First-principles data

Compound & Case & Functional & Remark & Enthalpy of reaction at 298 K [kJ mol⁻¹] \\
\hline
gas-phase reaction Sc(Me-amd)Cp2 → Sc(CH3NC(CH2)NCH3)Cp + CpH & Me-amd: N,N'-dimethylacetamidinate & ωB97M(2)//PBE0-D3(BJ) & not checked against measurements & 307.8 \\